First-principles data

Calculations on HfSiP$_{2}$ (Pm) with PBEsol yield an avg. NN distance at the Hf site (9 neighbors) of 2.721 Å.